Calculated properties

Crystal; Symmetry; Case; Functional; Result
Nb2WCo4Pt; Pmmm; -; PBEsol; density of states within about 0.2 eV of the Fermi level 0.838 states/eV per atom
Ga₂AlBP₃Sb; P3m1, No. 156; ε_biax = +0.75% in the (0001) plane; HSE06; density of states within about 0.2 eV of the Fermi level 0.061 states/eV per atom
Ti₂NbSiGe₅; C2, No. 5; -; rev-vdW-DF2; density of states within about 0.2 eV of the Fermi level 0.340 states/eV per atom
MnP-type ZrTe; -; external pressure of 2 GPa; PBEsol; density of states within about 0.2 eV of the Fermi level 0.401 states/eV per atom
B8 BeTe; -; external pressure of 5 GPa; N12; "density of states within about 0.2 eV of the Fermi level 0.165 states/eV per atom; mean Fermi velocity 6.267 10⁵ m/s"
TaW₃C₂N₂; Cm, No. 8; uniaxial strain ε = +0.8% along [001]; optB88-vdW; density of states within about 0.2 eV of the Fermi level 0.231 states/eV per atom
TaIn2; P6222; on the lattice of TaSn2; PBEsol; density of states within about 0.2 eV of the Fermi level 0.729 states/eV per atom
CoRuCuAl₂; P4mm, No. 99; -; r2SCAN+rVV10; density of states within about 0.2 eV of the Fermi level 0.652 states/eV per atom